Computed values

## HfO2 (space group Pca2_1), pair made of substitutional Ti on the Hf site and substitutional N on the O site (TiHf–NO), charge 0, spin 1/2, on the O site with 3 Hf at a mean 2.10 Å, about C1 symmetry, nucleus: O with 3 Hf at 2.02 to 2.16 Å, 2.69 Å from the atom with the most spin
HSE results
remark: this charge is never the stable one; the electron may be partly the host's own
¹⁷O principal hyperfine coupling constant (smallest in magnitude): -5.92 MHz
intermediate-magnitude principal value of the ¹⁷O hyperfine tensor: -5.98 MHz
oxygen-17 hyperfine interaction tensor eigenvalue farthest from zero: -24.7 MHz
core-polarization contribution to the ¹⁷O isotropic hyperfine coupling constant: 4.99 MHz